Simulation summary

## IrCr3N (space group Pm-3m), (100) facet, slab: large
RPBE results
ΔE_ads(CO) at the RPBE level: -1.857 eV

## RuMgGe (space group P4/nmm), (001) facet, slab: large
RPBE results
ΔE_ads(CO) at the RPBE level: -0.53 eV

## LiNi6Ga6 (space group P6/mmm), (0001) surface
RPBE results
ΔE_ads(CO) at the RPBE level: -1.22 eV

## FeSm2CaS5 (space group I4/mcm), (112) facet
RPBE results
ΔE_ads(CO) at the RPBE level: -0.46 eV

## Ru3La2Ge5 (space group Ibam), (101) facet
RPBE results
ΔE_ads(CO) at the RPBE level: -2.06 eV

## B2 IrAl (space group Pm-3m), (110) surface
RPBE results
ΔE_ads(CO) at the RPBE level: -1.871 eV

## TiNb4S8 (space group P63/mmc), (0001) surface
RPBE results
ΔE_ads(CO) at the RPBE level: -0.97 eV

## In5CuLa (space group P4/mmm), (112) facet
RPBE results
ΔE_ads(CO) at the RPBE level: -0.53 eV

## VTiO3 (space group R-3), (01-12) facet, slab: large
RPBE results
ΔE_ads(CO) at the RPBE level: -0.878 eV

## tetragonal Mo5Si3 (space group I4/mcm), (101) facet, slab: large
RPBE results
ΔE_ads(CO) at the RPBE level: -1.873 eV

## SnIn6Pt2Pr (space group I4/mmm), (001) facet
RPBE results
ΔE_ads(CO) at the RPBE level: -0.57 eV
ΔE_ads(COOH) at the RPBE level: -0.74 eV
DFT-RPBE adsorption energy of CO relative to that of COOH: 0.17 eV

## Pd2Zr4N (space group Fd-3m)
RPBE results
ΔE_ads(CO) at the RPBE level: -2.524 eV

## Ag2CuSc4 (space group I4/mmm), (001) facet
RPBE results
ΔE_ads(CO) at the RPBE level: -3.17 eV

## InPtMg (space group F-43m), (111) facet
RPBE results
ΔE_ads(CO) at the RPBE level: -0.96 eV

## YZr2Sn (space group Cmcm), (001) surface
RPBE results
ΔE_ads(CO) at the RPBE level: -3.44 eV

## BaNi3Si2 (space group P63/mmc), (11-20) surface
RPBE results
ΔE_ads(CO) at the RPBE level: -1.73 eV

## HfZr3N2 (space group P-3m1), (20-21) surface
RPBE results
ΔE_ads(CO) at the RPBE level: -2.619 eV

## In2BiTe3 (space group Immm), (001) facet
RPBE results
remark: relaxed again to a volume 10% larger than its try's
ΔE_ads(CO) at the RPBE level: -0.02 eV
ΔE_ads(COOH) at the RPBE level: 0.13 eV
DFT-RPBE adsorption energy of CO relative to that of COOH: -0.15 eV

## Pt5S4 (space group P21/c)
RPBE results
ΔE_ads(CO) at the RPBE level: -0.84 eV

## Ti2Hf3Ge3 (space group P63/mcm), (0001) facet
RPBE results
ΔE_ads(CO) at the RPBE level: -2.011 eV

## Ge5SbTe7 (space group Cm), (001) facet
RPBE results
remark: relaxed again to a c axis 14% longer than its try's
ΔE_ads(CO) at the RPBE level: -0.01 eV
ΔE_ads(COOH) at the RPBE level: 0.21 eV
DFT-RPBE adsorption energy of CO relative to that of COOH: -0.22 eV

## Al2ZnAu7 (space group I4/mmm)
RPBE results
remark: −0.20 eV on another face
ΔE_ads(CO) at the RPBE level: -0.42 eV

## W7Ta (space group P4/mmm)
RPBE results
ΔE_ads(CO) at the RPBE level: -1.865 eV

## Zr2Hf (space group P6/mmm)
RPBE results
remark: −3.50 eV and −2.87 eV on other faces
ΔE_ads(CO) at the RPBE level: -2.978 eV